stibnite antimony trisulfide in No. 62, point defect Sn_S, Wyckoff position 4c, coordinated by 3 Sb at an average distance of 2.75 Å by r2SCAN+rVV10 → distance from the Sn atom to its nearest neighbour, S (charge +6) 2.46 Å, displacement of the Sn atom from the lattice site (charge +6) 0.75 Å, distance from the Sn atom to its nearest neighbour, S (charge +4) 2.55 Å, displacement of the Sn atom from the lattice site (charge +4) 1.55 Å, distance from the Sn atom to its nearest neighbour, S (charge +2) 2.50 Å, displacement of the Sn atom from the lattice site (charge +2) 1.40 Å